Simulation summary

With HSE06-D3(BJ)//r²SCAN+rVV10 with a CCSD(T) cluster correction, we obtain for the reaction O-Si(OEt)3* + N2H4 → O-Si(OEt)2(NHNH2)* + EtOH (co-reactant's ligand exchange; following O-H* + Si(OEt)4 → O-Si(OEt)3* + EtOH; the grafted Si is bonded to one O of the surface) on α-cristobalite SiO2(101) slab with 4.9 single Si–OH groups per square nanometer of surface (slab area 1.63 nm² per cell) (remark: not checked against measurements) a reactant Ead (negative for exothermic adsorption) of -0.86 eV, a reaction energy with reactants and products at infinite separation of 0.56 eV, an energy of the adsorbed products relative to the separated reactants, prior to desorption of -0.01 eV and a volatile by-product desorption energy of 0.57 eV.